Compound, Case, Functional, Remark, ¹⁷O QCC (C_Q) [MHz]
a-InGaZnO₄ at a low density of 4.75 g/cm³, "O atom (bonded to 2 In and 1 Ga; 3.90 Å from the defect) at an O vacancy (charge +2; the missing O was bonded to 2 In and 1 Zn; nearest metals In at 2.2 Å, Zn at 2.3 Å, In at 2.4 Å, Ga at 3.2 Å and In at 3.5 Å)", HSE06 on r²SCAN geometries, such values missed their lab check; a learned potential made the glass; includes a lasting rearrangement of the glass, 5.43